GGA-PBEsol gives a (001) slab of WGeSi (approximately 12 Å in thickness, {110}-oriented with respect to the parent tetragonal axes) a lattice constant a of 4.609 Å, a lattice constant b of 8.012 Å, a mean distance to the nearest neighbour of 2.561 Å and a height between the outermost atoms of 9.707 Å.
GGA-PBE gives Ga substituting for Sn in CaSnF6 in R-3 (1 in 4) a lattice constant a of 5.898 Å, a lattice constant c of 14.72 Å, a mean distance from the doped site to its 6 nearest neighbours of 1.919 Å and a change in volume per atom of -0.451 %.
GGA-PBEsol predicts that EuPtGa3 in Fmm2, orthorhombic has a lattice constant a of 6.022 Å, a lattice constant b of 6.029 Å, a lattice constant c of 10.60 Å, a density of 9.595 g/cm³, a mean distance to the nearest neighbour of 2.612 Å and a mean distance from Ga to its 4 nearest neighbours of 2.575 Å.
GGA-PBE gives α-Zr in P63/mmc, hexagonal a lattice constant a of 3.227 Å, a lattice constant c of 5.161 Å, a density of 6.508 g/cm³, a mean distance to the nearest neighbour of 3.183 Å and a shortest distance between two atoms of 3.183 Å. Measurements on it find a = 3.231, c = 5.148 Å (α (hexagonal), 293 K) and a density of 6.51 g/cm³.
GGA-PBE gives a tantalum dopant on a platinum site (TaPt) in a sheet of PtTe2 (sublattice concentration 1/12) a lattice constant a of 3.990 Å, a height between the outermost atoms of 3.438 Å, a mean distance from the doped site to its 6 nearest neighbours of 2.833 Å and a change in area per atom of -1.480 %.
GGA-PBE predicts that an antimony dopant on a silicon site (SbSi) in Sn3Ge2Si in P3m1, trigonal (sublattice concentration 1/4) has a lattice constant a of 4.415 Å, a lattice constant c of 10.80 Å, a mean distance from the doped site to its 4 nearest neighbours of 2.837 Å and a change in volume per atom of 3.348 %.
GGA-PBE gives I substituting for Se (2-fold site) in LiPSe2 in Cc (under +2.4% of biaxial strain in the (100) plane (on the ordered crystal's own axes), 1 in 16) a lattice constant a of 12.40 Å, a lattice constant b of 5.703 Å, a lattice constant c of 5.667 Å, a mean distance from the doped site to its 2 nearest neighbours of 2.935 Å and a change in volume per atom of 0.304 %.
GGA-PBEsol gives a tin dopant on an arsenic site (SnAs) (site 2 of 2) in Ga2PAs in R3m, rhombohedral (sublattice concentration 1/8) a lattice constant a of 3.929 Å, a lattice constant c of 38.90 Å, a mean distance from the doped site to its 4 nearest neighbours of 2.546 Å and a change in volume per atom of 1.539 %.
rev-vdW-DF2 predicts that a tin dopant on an antimony site (SnSb) (site 2 of 2) in hexagonal GeSb4Te7 in P-3m1, trigonal (sublattice concentration 1/12) has a lattice constant a of 4.289 Å, a lattice constant c of 23.73 Å, a mean distance from the doped site to its 6 nearest neighbours of 3.140 Å and a change in volume per atom of -0.455 %.
GGA-PBEsol gives Ta substituting for Mo (next to 8 Mo) in WMo3 in Cmmm (8.33% Ta) a lattice constant a of 3.146 Å, a lattice constant b of 4.444 Å, a lattice constant c of 8.904 Å, a mean distance from the doped site to its 8 nearest neighbours of 2.732 Å and a change in volume per atom of 0.644 %.
r²SCAN gives rock-salt InN in Fm-3m a lattice constant a of 4.662 Å.
GGA-PBEsol gives Pb3S2Se in P-3m1, trigonal a lattice constant a of 4.218 Å and a lattice constant c of 20.68 Å.